Simulation summary

DFT (PBEsol) run on Nb2AuB2 (Cmmm) finished: longitudinal acoustic velocity (polycrystalline average) = 6.119 km s⁻¹, isotropic aggregate V_S = 3.445 km s⁻¹, elastic Debye temperature θ_D = 492.3 K
PET-OMAD-S (machine-learned potential) run on MgZrIrAl (F-43m) finished: longitudinal acoustic velocity (polycrystalline average) = 4.893 km s⁻¹, isotropic aggregate V_S = 2.369 km s⁻¹, elastic Debye temperature θ_D = 311.7 K
PET-MAD-S 1.6 (machine-learned potential) run on CaZrCl6 (Fm-3m) finished: longitudinal acoustic velocity (polycrystalline average) = 4.397 km s⁻¹, isotropic aggregate V_S = 1.957 km s⁻¹, elastic Debye temperature θ_D = 200.4 K
SOGGA11 run on Hf3SeS2 (Cmcm) finished: longitudinal acoustic velocity (polycrystalline average) = 4.929 km s⁻¹, isotropic aggregate V_S = 2.807 km s⁻¹, elastic Debye temperature θ_D = 354.7 K
PET-OMat-S (machine-learned potential) run on Zn2Si (Fm-3m) finished: longitudinal acoustic velocity (polycrystalline average) = 4.197 km s⁻¹, isotropic aggregate V_S = 1.756 km s⁻¹, elastic Debye temperature θ_D = 229.1 K
HISS run on KRb3Li2Bi2 (Pm) finished: longitudinal acoustic velocity (polycrystalline average) = 2.437 km s⁻¹, isotropic aggregate V_S = 1.364 km s⁻¹, elastic Debye temperature θ_D = 131.6 K
DFT (PBEsol) run on Y3Hf2ZrP6 (C2/m) finished: longitudinal acoustic velocity (polycrystalline average) = 5.826 km s⁻¹, isotropic aggregate V_S = 3.375 km s⁻¹, elastic Debye temperature θ_D = 414.3 K
DFT (PBEsol) run on Ti4SiC3 (Pm-3m) finished: longitudinal acoustic velocity (polycrystalline average) = 8.940 km s⁻¹, isotropic aggregate V_S = 5.172 km s⁻¹, elastic Debye temperature θ_D = 759.9 K
MACE-MPA-0 (machine-learned potential) run on ordered In0.4Ga0.2Al0.4P0.6Sb0.4 (Cm) finished: longitudinal acoustic velocity (polycrystalline average) = 4.890 km s⁻¹, isotropic aggregate V_S = 2.586 km s⁻¹, elastic Debye temperature θ_D = 290.4 K
MACE-MPA-0 (machine-learned potential) run on CrMn2Pd (Fm-3m) (remark: doubtful: the cell is unstable against strain in DFT) finished: longitudinal acoustic velocity (polycrystalline average) = 5.051 km s⁻¹, isotropic aggregate V_S = 2.550 km s⁻¹, elastic Debye temperature θ_D = 353.9 K
DFT (PBEsol) run on Sr2Mg3AsP7 (Cm) finished: longitudinal acoustic velocity (polycrystalline average) = 5.620 km s⁻¹, isotropic aggregate V_S = 3.266 km s⁻¹, elastic Debye temperature θ_D = 391.6 K
MACE-MPA-0 (machine-learned potential) run on Mo3Co (Pm-3n) finished: longitudinal acoustic velocity (polycrystalline average) = 6.227 km s⁻¹, isotropic aggregate V_S = 3.042 km s⁻¹, elastic Debye temperature θ_D = 415.6 K
r2SCAN meta-GGA run on ordered In0.2Al0.8As0.6P0.4 (Imm2) finished: longitudinal acoustic velocity (polycrystalline average) = 6.060 km s⁻¹, isotropic aggregate V_S = 3.425 km s⁻¹, elastic Debye temperature θ_D = 399.6 K
MACE-MPA-0 (machine-learned potential) run on InGaAlSb3 (Cm) finished: longitudinal acoustic velocity (polycrystalline average) = 3.905 km s⁻¹, isotropic aggregate V_S = 2.108 km s⁻¹, elastic Debye temperature θ_D = 221.1 K
DFT (PBEsol) run on Fe5Ru (Cmmm) finished: longitudinal acoustic velocity (polycrystalline average) = 6.208 km s⁻¹, isotropic aggregate V_S = 3.297 km s⁻¹, elastic Debye temperature θ_D = 486.0 K
DFT (PBEsol) run on RbKCaPbO4 (P2/m) finished: longitudinal acoustic velocity (polycrystalline average) = 4.768 km s⁻¹, isotropic aggregate V_S = 2.682 km s⁻¹, elastic Debye temperature θ_D = 350.9 K
DFT (PBEsol) run on Hf2CrRh (P4/mmm) finished: longitudinal acoustic velocity (polycrystalline average) = 4.549 km s⁻¹, isotropic aggregate V_S = 2.355 km s⁻¹, elastic Debye temperature θ_D = 309.3 K
MEAM (force field) run on MnCo7 (Fm-3m) finished: longitudinal acoustic velocity (polycrystalline average) = 5.862 km s⁻¹, isotropic aggregate V_S = 3.032 km s⁻¹, elastic Debye temperature θ_D = 452.8 K
DFT (PBEsol) run on FeAu3 (Pmmn) finished: longitudinal acoustic velocity (polycrystalline average) = 3.647 km s⁻¹, isotropic aggregate V_S = 1.517 km s⁻¹, elastic Debye temperature θ_D = 203.3 K
MACE-MPA-0 (machine-learned potential) run on SrCaAuSb (F-43m) finished: longitudinal acoustic velocity (polycrystalline average) = 3.139 km s⁻¹, isotropic aggregate V_S = 1.714 km s⁻¹, elastic Debye temperature θ_D = 185.2 K
DFT (PBEsol) run on Ag3In3TeSe5 (Cm) finished: longitudinal acoustic velocity (polycrystalline average) = 3.676 km s⁻¹, isotropic aggregate V_S = 1.776 km s⁻¹, elastic Debye temperature θ_D = 210.7 K
DFT (PBEsol) run on Ca2Ru4Ge2AsP (Amm2) finished: longitudinal acoustic velocity (polycrystalline average) = 5.459 km s⁻¹, isotropic aggregate V_S = 3.070 km s⁻¹, elastic Debye temperature θ_D = 394.5 K
MACE-MPA-0 (machine-learned potential) run on K2ZrRuO6 (Fm-3m) finished: longitudinal acoustic velocity (polycrystalline average) = 7.294 km s⁻¹, isotropic aggregate V_S = 4.059 km s⁻¹, elastic Debye temperature θ_D = 566.4 K
PET-OMAD-S (machine-learned potential) run on NbRhSn (F-43m) finished: longitudinal acoustic velocity (polycrystalline average) = 5.184 km s⁻¹, isotropic aggregate V_S = 2.736 km s⁻¹, elastic Debye temperature θ_D = 340.5 K
DFT (PBEsol) run on Ru2RhPt (P2/m) finished: longitudinal acoustic velocity (polycrystalline average) = 6.138 km s⁻¹, isotropic aggregate V_S = 3.508 km s⁻¹, elastic Debye temperature θ_D = 484.2 K
DFT (PBEsol) run on ordered GaP0.8As0.2 (Imm2) finished: longitudinal acoustic velocity (polycrystalline average) = 5.821 km s⁻¹, isotropic aggregate V_S = 3.399 km s⁻¹, elastic Debye temperature θ_D = 409.5 K
DFT (PBEsol) run on LaYTl2Te3S (Pm) finished: longitudinal acoustic velocity (polycrystalline average) = 2.833 km s⁻¹, isotropic aggregate V_S = 1.656 km s⁻¹, elastic Debye temperature θ_D = 170.6 K
PET-OMat-S (machine-learned potential) run on barium aluminum tantalate (Fm-3m) finished: longitudinal acoustic velocity (polycrystalline average) = 6.188 km s⁻¹, isotropic aggregate V_S = 3.491 km s⁻¹, elastic Debye temperature θ_D = 490.9 K
PET-MAD-S 1.6 (machine-learned potential) run on Cu4AlSn (F-43m) finished: longitudinal acoustic velocity (polycrystalline average) = 4.592 km s⁻¹, isotropic aggregate V_S = 2.290 km s⁻¹, elastic Debye temperature θ_D = 317.9 K
DFT (PBEsol) run on strontium nitride fluoride (Fd-3m) finished: longitudinal acoustic velocity (polycrystalline average) = 4.897 km s⁻¹, isotropic aggregate V_S = 2.846 km s⁻¹, elastic Debye temperature θ_D = 355.9 K
PET-OMAD-S (machine-learned potential) run on half-Heusler HfCoBi (F-43m) finished: longitudinal acoustic velocity (polycrystalline average) = 4.123 km s⁻¹, isotropic aggregate V_S = 2.269 km s⁻¹, elastic Debye temperature θ_D = 281.9 K
DFT (PBEsol) run on MoWNi8 (P4/m) finished: longitudinal acoustic velocity (polycrystalline average) = 5.976 km s⁻¹, isotropic aggregate V_S = 3.052 km s⁻¹, elastic Debye temperature θ_D = 454.4 K